Computed values

crystal; symmetry; case; functional; density of states within about 0.2 eV of the Fermi energy [states/eV per atom]
PdF4; Cmce; 2D form, 1-layer-thick film; rev-vdW-DF2; 0.595